formula  symmetry  theory  result
alpha-NaHg  -  r²SCAN  Hg 5d orbital occupancy per atom 10; centroid of the occupied Hg 5d PDOS (E_F = 0) -7.62 eV
EuSiTeO6  P312  r²SCAN  Te 5s orbital occupancy per atom 0.9; centroid of the occupied Te 5s PDOS (E_F = 0) -13.23 eV; Te 5p orbital occupancy per atom 1.3; centroid of the occupied Te 5p PDOS (E_F = 0) -9.16 eV; O 2p orbital occupancy per atom 4.8; centroid of the occupied O 2p PDOS (E_F = 0) -6.32 eV